Calculated properties

| Compound | Symmetry | System | Theory | Remark | Result |
|---|---|---|---|---|---|
| tetragonal MoPd₃ | I4/mmm, #139 | - | HSE06 | - | DOS near EF (about ±0.2 eV) 0.512 states/eV per atom; mean Fermi speed 5.605 10⁵ m/s |
| cubic Ti₃Si | Pm3̄n, #223 | - | revTPSS | - | calculated energy band gap 0.00 eV |
| tetragonal HfRhNi₂ | P4/mmm, #123 | Ir on the Rh site, substituted fraction x = 1/8 | r2SCAN | - | energy of substitution -0.04 eV |
| tetragonal AgZnGa(110) surface | I4mm, #107 | 12.2 Å thin film | r2SCAN+rVV10 | - | vacuum work function 4.36 eV |
| monoclinic Mo₂Sb₃(100) surface | C2/m, #12 | 5.9 Å thin film | PBEsol | - | DOS near EF (about ±0.2 eV) 0.399 states/eV per atom |
| monoclinic Ti₃VSi₈ | C2, #5 | Ga on the Si site (site 5 of 6), substituted fraction x = 1/24 | PBEsol | - | DOS near EF (about ±0.4 eV) 0.365 states/eV per atom |
| TiPdNiAu | I-4m2 | (100) surface, 9.6 Å film | r2SCAN | - | average nearest-neighbor distance ⟨dNN⟩ 2.613 Å; film thickness measured between the outermost atomic centers 7.972 Å; minimum atomic pair distance r_min 2.482 Å |
| tetragonal Sc₄PdIn₃ | P4/mmm, #123 | - | HSEsol | - | calculated energy band gap 0.00 eV |
| hexagonal BaPt₄In₆ | P6̄m2, #187 | - | HSE06 | - | DOS near EF (about ±0.4 eV) 0.296 states/eV per atom |
| orthorhombic CuTa₂O₆ | Imm2, #44 | - | PBEsol | without LO-TO splitting | top zone-centre optical mode 907 cm-1 |
| Ag5CuAu | P2/m | - | PBEsol | - | DOS near EF (about ±0.4 eV) 0.264 states/eV per atom; alloy formation enthalpy from the R3̄m parent compounds Ag₅Cu₂ and Ag₅Au₂ -21.63 meV per atom |
| rhombohedral Sr₂AuN(112̄0) surface | R3̄m, #166 | 5.7 Å thin film | HISS | - | VBM depth below vacuum 3.02 eV |